DFT-r2SCAN predicts that RuSmAsO (space group No. 129) has a root-mean-square displacement of Sm along one axis at 298 K of 0.073 Å, a root-mean-square displacement of Ru along one axis at 298 K of 0.073 Å, a root-mean-square displacement of As along one axis at 298 K of 0.074 Å and a root-mean-square displacement of O along one axis at 298 K of 0.078 Å.